At the r2SCAN meta-GGA level, ZrTiZn4 (No. 216) shows a density of states within about 0.4 eV of the Fermi level of 0.403 states/eV per atom, a spin polarisation near the Fermi level of 2.68 % and a largest spin moment on one atom of 1.490 μB.
According to SevenNet-l3i5 (machine-learned potential), the RhCo2Ni (100) surface (No. 139) (film 3.6 angstroms in thickness) has a surface energy of 1.64 J/m2.